formula; space group; method; result
Sn2AlPd9; P4/mmm, No. 123; MACE-MPA-0 (machine-learned potential); "elastic constant C44 72.62 GPa; Poisson's ratio (Hill average) 0.331; longitudinal speed of sound in a polycrystal 4.605 km/s; transverse speed of sound in a polycrystal 2.313 km/s; elastic Debye temperature 305.4 K"
NaBaAgHfS4; I-4; DFT-PBEsol; static dielectric constant 11.7